Computed values

| Formula | Symmetry | Theory | Remark | Energy relative to the CuPt type structure [meV/atom] |
|---|---|---|---|---|
| MnFe | P4/mmm | LDA | doubtful: it includes the strain energy of another functional's geometry | -17.52 |